Simulation summary

1. RhCo3Ni2Ga6 (space group I4/mmm, tetragonal), -3% isotropic strain within the (110) plane: r²SCAN DOS within ~0.4 eV of EF 0.347 states/eV per atom, spin polarization near the Fermi level 4.85 %, maximum site-projected spin moment 1.123 Bohr magnetons, strain-induced change in total energy 12.51 meV per atom, mean in-plane stress σ∥ (positive = tensile) -5.498 GPa
2. Co21Ga2B6 (space group Fm-3m, cubic): r²SCAN DOS within ~0.4 eV of EF 0.940 states/eV per atom, spin polarization near the Fermi level -60.11 %, maximum site-projected spin moment 2.040 Bohr magnetons
3. PtIn2 (space group I4/mcm, tetragonal): PBEsol DOS within ~0.4 eV of EF 0.394 states/eV per atom
4. TaNb2Si6 (space group I212121), I212121 order with 67% unlike pairs: HSE06 DOS within ~0.4 eV of EF 0.254 states/eV per atom
5. C18H12N2Se2 (space group P-1, triclinic), pressure: 4 GPa: HSE06+D3(BJ) DOS within ~0.4 eV of EF 0.045 states/eV per atom
6. Sc4Ni6SiGe (space group P-3m1), -0.8% uniaxial strain along [11-20]: PBEsol DOS within ~0.4 eV of EF 0.611 states/eV per atom, strain-induced change in total energy 0.650 meV per atom, uniaxial stress (+ tensile, − compressive) -1.991 GPa
7. FePdPt2Ni4 (space group P-4m2, tetragonal), pressure: 12 GPa: PBEsol DOS within ~0.4 eV of EF 1.186 states/eV per atom, spin polarization near the Fermi level -34.61 %, maximum site-projected spin moment 2.821 Bohr magnetons
8. Ti3Ni5Al4 (space group Pmm2, orthorhombic): PBEsol DOS within ~0.4 eV of EF 0.784 states/eV per atom
9. Ti8SiC3 (space group R-3m, rhombohedral), under biaxial strain of +2.4% in the (10-10) plane, other dimensions fixed: r²SCAN DOS within ~0.4 eV of EF 0.679 states/eV per atom, strain-induced change in total energy 12.09 meV per atom, mean in-plane stress σ∥ (positive = tensile) 5.336 GPa
10. Ga3B5N6Sb2 (space group Pm, monoclinic), lattice fixed to that of Al3B5N6Sb2: rev-vdW-DF2 (remark: doubtful: a control may not isolate what it is meant to, or may not be quite as described) DOS within ~0.4 eV of EF 0.144 states/eV per atom
11. TiTa2WS8 (space group P2/m, monoclinic): r²SCAN+D3(BJ)-ATM DOS within ~0.4 eV of EF 0.454 states/eV per atom
12. V6ON5 (space group I4/mmm, tetragonal): r²SCAN DOS within ~0.4 eV of EF 0.705 states/eV per atom
13. Ta2OsIr2NiZn2 (space group C222, orthorhombic), pressure: 10 GPa: PBEsol DOS within ~0.4 eV of EF 0.405 states/eV per atom
14. Sc2Pt8P (space group P4/mmm, tetragonal): LDA DOS within ~0.4 eV of EF 0.389 states/eV per atom
15. HfCoSi (space group Pnma, orthorhombic): rMS-RPBEl DOS within ~0.4 eV of EF 0.651 states/eV per atom
16. Cr3MnSe8 (space group R-3m), -4.5% biaxial strain in the (0001) plane, other dimensions held: rev-vdW-DF2 DOS within ~0.4 eV of EF 0.627 states/eV per atom, spin polarization near the Fermi level 50.03 %, maximum site-projected spin moment 2.721 Bohr magnetons, strain-induced change in total energy 34.70 meV per atom, mean in-plane stress σ∥ (positive = tensile) -6.131 GPa
17. ZrTi3Se8 (space group R-3m): r²SCAN+rVV10 DOS within ~0.4 eV of EF 0.223 states/eV per atom
18. Ca7In3O2 (space group Cmmm, orthorhombic), pressure: 1 GPa: SCAN+rVV10 DOS within ~0.4 eV of EF 0.307 states/eV per atom
19. TaIr3 (space group R-3m, rhombohedral): LDA DOS within ~0.4 eV of EF 0.415 states/eV per atom
20. C10H6Br2AgI4N2 (space group P-1, triclinic), pressure: 1 GPa: rVV10 (remark: doubtful: the average over energy may be far from the value at the Fermi level itself, and can even change the other way) DOS within ~0.4 eV of EF 0.126 states/eV per atom
21. VHf3S4Te4 (space group P3m1), +1.2% shear strain between [11-20] and [0001]: HSE06 DOS within ~0.4 eV of EF 0.172 states/eV per atom, spin polarization near the Fermi level 19.28 %, maximum site-projected spin moment 1.946 Bohr magnetons
22. InSb (space group Pmna, orthorhombic), under uniaxial strain of +3% in the [001] direction: LDA DOS within ~0.4 eV of EF 0.544 states/eV per atom
23. Sr3MnN3 (space group P63/m, hexagonal), FM ordering: vdW-DF-cx DOS within ~0.4 eV of EF 0.469 states/eV per atom, spin polarization near the Fermi level 55.20 %, maximum site-projected spin moment 1.054 Bohr magnetons
24. Nb3VSe10 (space group Pm): LDA DOS within ~0.4 eV of EF 0.267 states/eV per atom